DFT results

clean InP(110) surface, etch step *InCl2 + Cl2(g) → *InCl2-Cl + Cl (on 1 P), where Cl is shared with In (Cl2 splitting its Cl-Cl bond; once the site has reacted with 2 Cl2), 1.47 nm^2 surface supercell / r2SCAN+rVV10 (remark: the reference surface relaxed to a lower form; the saddle covers only a later part of the step) / q_TS(P) of the reacting atom (Bader): -0.18 e / q_TS(In) of the reacting atom (Bader): 1.46 e